Computed values

- SrGe3S4 in Pm: DFT (r2SCAN) E_hull 103 meV atom⁻¹, crystal binding energy relative to isolated atoms 3.93 eV per atom, ρ 4.02 g/cc
- Ga2Zn5Ag in I4/mmm: DFT (r2SCAN) density of electronic states at ε_F 0.28 per eV per atom